Relaxed structures from a DFT study of Si on Hf's site next to interstitial Cu in HfO2 (P21/c)

They can include metastable forms, forms that only their symmetry keeps from distorting, and reference structures, such as a clean host or a free molecule. Many lattices were held, and may come from another functional. Learned potentials proposed many of the starting structures, and made any amorphous part.

A supercell with the defect (1 Cu, 47 Hf, 96 O and 1 Si atoms, charge +2, net moment 1 μB), relaxed in HSE06:
145
Lattice="-4.2489 10.3633 -5.2169 4.2489 10.3633 5.2169 11.0918 -5.1816 -5.2374" pbc="T T T"
Hf 7.773 5.366 -8.923
O 6.188 6.498 -7.963
O 6.658 3.832 -7.756
O 6.634 9.023 -7.722
O 8.49 6.045 -7.059
O 8.45 0.801 -6.971
O 3.366 6.049 -7.029
O 8.49 11.249 -7.041
Hf 5.103 4.968 -6.753
Hf 5.093 10.158 -6.749
Hf 7.321 2.366 -6.312
Hf 2.2 7.557 -6.315
Hf 7.321 7.563 -6.324
O 9.063 -1.779 -6.043
O 9.03 3.45 -6.043
O 3.906 3.467 -6.03
O -1.415 8.564 -5.969
O 3.89 8.656 -6.036
O 9.023 8.657 -6.033
O 5.736 6.448 -5.354
O 10.856 6.441 -5.351
O 10.882 -4.064 -5.346
O 10.837 1.231 -5.331
O 5.74 1.258 -5.342
O 0.589 6.466 -5.325
O 0.637 11.635 -5.339
O 5.741 11.647 -5.327
O 6.221 3.932 -5.131
O 1.027 9.131 -5.147
O 6.207 9.119 -5.126
O 8.038 1.745 -4.413
O 2.901 6.924 -4.424
O 8.048 6.887 -4.441
O 8.097 12.041 -4.448
O -2.173 12.05 -4.434
O 2.92 12.128 -4.405
Hf 4.653 2.8 -4.164
Hf 4.648 7.989 -4.162
Hf 9.748 7.983 -4.165
Hf 9.767 -2.4 -4.135
Hf 9.772 2.804 -4.142
Hf -0.36 7.998 -4.051
Hf -0.498 13.159 -4.134
Hf 4.622 13.22 -4.111
Hf 9.762 13.158 -4.142
Hf 6.901 0.227 -3.704
Hf 11.981 0.202 -3.696
Hf 1.768 5.388 -3.683
Hf 6.871 5.399 -3.706
Hf 11.993 5.388 -3.709
Hf 1.767 10.609 -3.688
Hf 6.866 10.584 -3.71
Hf 6.886 15.745 -3.684
Hf 11.974 10.487 -3.641
O 8.598 -0.876 -3.429
O 3.479 4.309 -3.434
O 8.588 4.307 -3.406
O -1.584 9.497 -3.413
O 3.475 9.513 -3.435
O 8.579 9.475 -3.405
O 8.588 14.648 -3.41
O 3.406 14.762 -3.321
O 5.314 6.518 -2.758
O 10.422 11.67 -2.763
O 5.275 1.301 -2.719
O 10.421 1.332 -2.721
O 0.205 6.518 -2.693
O 10.435 6.505 -2.733
O 0.193 11.699 -2.722
O 5.314 11.722 -2.733
O 5.294 16.892 -2.718
O 5.772 -1.327 -2.528
O 0.675 3.842 -2.496
O 5.784 3.828 -2.513
O 10.899 3.839 -2.498
O 0.709 9.033 -2.495
O 5.782 9.029 -2.529
O 10.907 9.008 -2.513
O 0.674 14.206 -2.501
O 5.73 14.243 -2.473
O 2.496 0.845 -1.827
O 7.613 0.887 -1.815
O 2.51 6.043 -1.816
O 12.77 6.02 -1.84
O 7.618 6.071 -1.793
O 7.616 11.239 -1.826
O 2.508 11.265 -1.819
Hf 4.215 4.956 -1.555
Hf -0.866 15.372 -1.559
O 2.213 16.693 -1.583
Hf 4.237 -0.142 -1.528
Hf -0.885 4.946 -1.489
Hf 9.333 4.968 -1.546
Hf -0.886 10.15 -1.515
Hf 4.212 10.15 -1.55
Hf 9.33 10.151 -1.549
Hf 4.203 15.347 -1.485
Hf 1.317 2.351 -1.081
Hf 6.453 2.389 -1.088
Hf 11.558 2.374 -1.09
Hf 1.335 7.543 -1.061
Hf 11.609 7.514 -1.123
Hf 6.435 7.593 -1.125
Hf 1.312 12.742 -1.075
Hf 6.444 12.739 -1.094
O 3.035 3.443 -0.816
O 8.134 3.508 -0.762
O 13.311 3.462 -0.777
O 3.047 8.64 -0.825
O 8.178 8.642 -0.782
O 2.989 13.909 -0.768
Si 1.429 17.864 -0.396
O 4.934 6.445 -0.186
O -0.002 16.873 -0.164
O 9.995 6.443 -0.121
O 4.856 11.643 -0.126
O 5.37 9.128 0.049
O 0.241 3.88 0.125
O 5.315 3.935 0.103
O 10.462 3.929 0.128
O 0.233 9.102 0.113
O 10.518 9.121 0.078
O 0.213 14.309 0.121
O 5.332 14.31 0.099
O 0.439 19.258 0.084
O 2.044 6.886 0.781
O 12.289 6.888 0.79
O 2.071 12.087 0.796
O 7.187 12.066 0.78
O 7.145 6.976 0.939
Hf 9.051 7.979 1.006
O 2.098 17.298 1.007
Hf 3.785 7.96 1.058
Hf 3.779 13.18 1.085
Hf 5.87 5.364 1.493
Hf 5.942 10.604 1.481
O 2.564 4.248 1.836
O 2.581 9.446 1.798
O 7.692 9.432 1.83
O 2.618 14.675 1.835
O 4.265 6.359 2.277
O 4.44 11.702 2.482
Cu 6.849 7.907 2.629
O 4.913 9.023 2.586
Hf 3.404 10.062 3.632
